Calculated properties

formula & space group & system & theory & remark & result & experiment \\
\hline
BaAs & No. 187 & - & PET-MAD-S 1.6 (machine-learned potential) & - & min. optical phonon freq. at Γ (imag. as negative) 81.59 cm⁻¹ & - \\
Zn$_2$NiO$_3$ & No. 164 & - & TASK & - & net magnetization 0.33 μB/atom & - \\
C$_2$H$_4$Sb$_4$ & No. 9 & at 4.5 GPa & PET-MAD-S 1.6+D3(BJ) (machine-learned potential) & - & min. optical phonon freq. at Γ (imag. as negative) 49.43 cm⁻¹ & - \\
MnAg$_3$Zn$_4$ & No. 123 & - & DFT-LDA & - & N(E) within ~0.2 eV of E$_F$ 0.337 states/eV per atom; spin polarization ratio near the Fermi energy -19.59 %; maximum site-projected spin moment 2.536 Bohr magnetons; magnetocrystalline anisotropy per atom (positive favours an easy axis over an easy plane) 0.062 meV atom⁻¹; uniaxial magnetocrystalline anisotropy constant K$_u$ (positive for easy axis) 0.685 MJ/m³; μ$_{orb}$ of the most magnetic element 0.026 Bohr magnetons & - \\
Y$_4$SiGeSe$_2$ & No. 65 & - & DFT (PBEsol) & - & volume per atom 23.5 Å³/atom & - \\
RbRuS$_2$ & No. 15 & - & DFT-LDA & doubtful: the average over energy may be far from the value at the Fermi level itself, and can even change the other way & N(E) within ~0.2 eV of E$_F$ 0.688 states/eV per atom & - \\
B5N3As2 & Cm & -2% biaxial strain in the (001) plane & r2SCAN meta-GGA & - & volume per atom 8.4 Å³/atom & - \\
Hg$_2$SSe & No. 156 & - & r2SCANh & - & calculated band gap 0.20 eV & - \\
Ti$_5$Ag$_3$Ga$_2$ & No. 156 & - & PET-OMat-S (machine-learned potential) & - & volume per atom 17.2 Å³/atom & - \\
Hf$_6$NiPt & No. 200 & - & PET-OMat-S (machine-learned potential) & - & polycrystalline P-wave velocity 3.363 km/s; v$_t$ (polycrystal) 1.389 km/s; Debye temperature Θ$_D$ from the average sound velocity 174.0 K & - \\
CaMg$_5$Se$_6$ & No. 12 & +0.8% (100) biaxial strain & HSEsol & - & calculated band gap 2.90 eV & - \\
CrPd2 & P21/m & +2.4% biaxial strain in the (001) plane & r2SCAN meta-GGA & - & N(E) within ~0.4 eV of E$_F$ 0.970 states/eV per atom; maximum site-projected spin moment 3.434 Bohr magnetons & - \\
CS$_2$ & No. 136 & at 2 GPa & HSE06+D3 & - & electron effective mass m* 0.88 m0 & - \\
γ-MoC & No. 187 & uniaxial strain ε = +1% along [1$\bar{1}$00] & SCAN & - & calculated band gap 0.00 eV & unstrained MoC (NaCl type, Fm-3m): band gap = 0 eV (a metal, no gap) \\
BC$_2$V$_6$ & No. 148 & +1% (0001) biaxial strain & r2SCAN meta-GGA & - & unit cell dimension a 5.068 angstrom; unit-cell parameter c 13.55 angstrom; crystallographic density D$_x$ 5.629 g/cm^3; average distance from each atom to its closest neighbor 2.042 angstrom; d$_{min}$(B–first shell) 2.081 angstrom; largest B–ligand distance in the first coordination shell 2.081 angstrom & - \\
Zr$_4$AsSe$_5$ & No. 12 & -2.4% (001) biaxial strain & r2SCAN meta-GGA & - & unit cell dimension a 16.18 angstrom; b lattice parameter 3.725 angstrom; unit-cell parameter c 7.809 angstrom; crystallographic density D$_x$ 6.010 g/cm^3; average distance from each atom to its closest neighbor 2.651 angstrom; d$_{min}$(Zr–first shell) 2.637 angstrom & - \\